PBEsol gives LaLuTaAsO8 in Cm (remark: doubtful: the cell and its end members may not have kept one structure) a mixing enthalpy with respect to Cm La2TaAsO8 and Cm Lu2TaAsO8 of 7.465 meV atom⁻¹.